Computed values

Calculations on substitutional tin on the bismuth site (8-fold site) in Ba2ZnBi2 (Cmc21) (substitution level 1/12) with PBEsol yield a computed occupied-unoccupied gap of 0.000 eV. With PBEsol, we obtain for substitutional bismuth on the cadmium site in Cu2CdGeS2Te2 (C2) (substitution level 1/4) a computed occupied-unoccupied gap of 0.000 eV. With mBEEF, we obtain for a neutral silicon vacancy (site 7 of 7) in Si7Ge3Sn4 (P1) (supercell of 28 atoms) a computed occupied-unoccupied gap of 0.000 eV. With r²SCAN, we obtain for zinc-blende InAs (F-43m) a computed occupied-unoccupied gap of 0.086 eV. With DD-r²SCANH, we obtain for substitutional phosphorus on the oxygen site (4-fold site) in M-type LuTaO4 (C2/c) (6.25% P substitution) a computed occupied-unoccupied gap of 2.446 eV, a M_tot per cell of 1 μ_B and a largest single-site spin moment (m_max) of 0.490 μ_B. With PBEsol, we obtain for a neutral Se vacancy (site 1 of 6) in Cd7Se6Te (R3m) (42-atom cell) a computed occupied-unoccupied gap of 0.020 eV. Calculations on substitutional tellurium on the antimony site (site 1 of 4) in Al6NAsSb4 (C2) (4.17% Te substitution) with r²SCAN yield a computed occupied-unoccupied gap of 0.000 eV. Calculations on substitutional silicon on the indium site (site 2 of 6) in In2NP (P3m1) (substitution level 1/18) with PBEsol yield a computed occupied-unoccupied gap of 0.000 eV. Calculations on a neutral arsenic vacancy (site 7 of 8) in ordered In0.5Ga0.375Al0.125As (Pm) (supercell of 32 atoms) with HSE06 yield a computed occupied-unoccupied gap of 0.000 eV. With SCAN+rVV10, we obtain for Si substituting for N (site 2 of 5) in In3Ga2N5 (Cm) (1 in 15) a computed occupied-unoccupied gap of 0.000 eV. With HISS, we obtain for Pb substituting for Si (site 2 of 2) in SiSe2 (P21/c) (1 in 8) a computed occupied-unoccupied gap of 1.802 eV. Calculations on substitutional germanium on the arsenic site (site 4 of 6) in ordered GaP0.125As0.75Sb0.125 (Cm) (16.7% Ge substitution) with WC yield a computed occupied-unoccupied gap of 0.000 eV. Calculations on a neutral aluminum vacancy (site 1 of 2) in GaAl2BAs4 (R3m) (supercell of 32 atoms) with HSE12 (remark: doubtful: the moment doesn't fit the electron count, so bands are partly filled on this k-mesh) yield a computed occupied-unoccupied gap of 0.000 eV, a M_tot per cell of 2 μ_B and a largest single-site spin moment (m_max) of 0.391 μ_B. Calculations on Al2BiSbO8 (Cmmm) with r²SCAN (remark: doubtful) yield a computed occupied-unoccupied gap of 1.017 eV. Calculations on Cu2ZnSnSe4 (I-42m) with PBE0 yield a computed occupied-unoccupied gap of 1.222 eV. With r²SCAN, we obtain for Mg substituting for Cu in stannite Cu2HgSnSe4 (I-42m) (1 in 8) a computed occupied-unoccupied gap of 0.000 eV. With r²SCAN, we obtain for substitutional palladium on the indium site in TlSe-type In0.5Ga0.5Te (I4/mcm) (25% Pd substitution) a computed occupied-unoccupied gap of 0.000 eV. With PBEsol, we obtain for a neutral antimony vacancy (8-fold site) in CsKSb3 (Fmmm) (supercell of 30 atoms) a computed occupied-unoccupied gap of 0.000 eV. With r²SCAN-L, we obtain for substitutional selenium on the arsenic site in AgIn2AsS2 (I-4m2) (substitution level 1/5) a computed occupied-unoccupied gap of 0.000 eV. With PBEsol, we obtain for a neutral gallium vacancy (next to 2 As and 2 P) in In5Ga2P6As (P1) (supercell of 28 atoms) a computed occupied-unoccupied gap of 0.000 eV. With CAM-B3LYP, we obtain for a neutral Ga vacancy (site 3 of 4) in In3Ga4AsSb6 (Cm) (42-atom cell) a computed occupied-unoccupied gap of 0.000 eV. Calculations on a neutral indium vacancy (site 2 of 2) in InSbSTe2 (P1) (supercell of 30 atoms) with HSE06+D3(BJ) yield a computed occupied-unoccupied gap of 0.000 eV. With PBEsol, we obtain for substitutional antimony on the sulfur site (next to 4 Cd) in ordered Cd0.75Hg0.25S (P-4m2) (substitution level 1/16) a computed occupied-unoccupied gap of 0.000 eV. With rVV10, we obtain for substitutional gallium on the germanium site in stannite Cu2ZnGeSe4 (I-42m) (substitution level 1/4) a computed occupied-unoccupied gap of 0.000 eV. With TASK, we obtain for substitutional cadmium on the titanium site in TiRuO3 (P21/m) (substitution level 1/8) a computed occupied-unoccupied gap of 0.000 eV. Calculations on substitutional phosphorus on the selenium site (site 1 of 7) in Hf4SnS3Se7 (P3m1) (14.3% P substitution) with DD-RSH-CAM yield a computed occupied-unoccupied gap of 0.000 eV. With PBEsol, we obtain for a neutral aluminum vacancy (site 2 of 4) in GaAl2N2P (P1) (supercell of 24 atoms) a computed occupied-unoccupied gap of 0.000 eV. With HSE06, we obtain for substitutional cadmium on the indium site in Ba2AuInO4 (P4/mmm) (substitution level 1/4) a computed occupied-unoccupied gap of 0.000 eV. With DD-RSH-CAM, we obtain for a neutral Cr interstitial in K3CrH6 (Fm-3m) (40-atom cell) a computed occupied-unoccupied gap of 2.780 eV, a M_tot per cell of 18 μ_B and a largest single-site spin moment (m_max) of 4.058 μ_B. Calculations on C substituting for N in Ga4NP2As (Pm) (1 in 4) with HSE06 yield a computed occupied-unoccupied gap of 0.000 eV. With HSE06, we obtain for a neutral tantalum vacancy (site 2 of 7) in ordered Ta1.75Nb0.25C (P3m1) (supercell of 48 atoms) a computed occupied-unoccupied gap of 0.000 eV. Calculations on substitutional vanadium on the cadmium site (site 2 of 2) in ordered Mg0.2Cd0.4Hg0.4Te (Cm) (substitution level 1/6) with HISS yield a computed occupied-unoccupied gap of 1.324 eV, a M_tot per cell of 3 μ_B and a largest single-site spin moment (m_max) of 2.750 μ_B.